First-principles data

When the (100) ordered Cu2Te2.5S0.5 surface (space group Pmmn) is calculated with r2SCAN, the surface energy σ is 0.2 J m-2.
When the (001) surface of BaCu2Te2 (space group I4/mmm) is calculated with r2SCAN, the surface energy σ is 0.5 J m-2.
When the (111) surface plane of LiCuAl2 intermetallic (space group F-43m) is calculated with PBEsol, the surface energy σ is 0.9 J m-2.
When the (230) ordered In0.25Al0.75N surface (space group Pmn21) is calculated with r2SCAN, the surface energy σ is 2.1 J m-2.
When the (110) surface of CsTlZrF8 (space group C2/c) is calculated with r2SCAN, the surface energy σ is 0.2 J m-2.
When the (111) surface plane of iridium silicide (Ir2Si) (space group P2/m) is calculated with r2SCAN, the surface energy σ is 1.7 J m-2.
We ran r2SCAN on the (112) surface plane of Ta5Re2Pd intermetallic (space group P4/mmm) and found that its surface energy σ is 2.8 J m-2.
We ran r2SCAN on the (10-10) surface plane of Ti4Ni3Pd9 intermetallic (space group P-6m2) (no spin) and found that its surface energy σ is 2.0 J m-2.
We ran r2SCAN+rVV10 on the (131) surface plane of Pd3Au6Sn intermetallic (space group Cmmm) and found that its surface energy σ is 1.4 J m-2.
We ran r2SCAN on the (02-21) surface of Ba4Zn4Ge19 (space group R3c) and found that its surface energy σ is 0.7 J m-2.
We ran r2SCAN on the (111) surface of PbLa7GaAl7O24 (space group P1) (remark: may be polar) and found that its surface energy σ is 1.6 J m-2.
We ran r2SCAN on the (10-1) surface of Mg9W12(OH)2S24Br16 (space group C2) and found that its surface energy σ is 0.5 J m-2.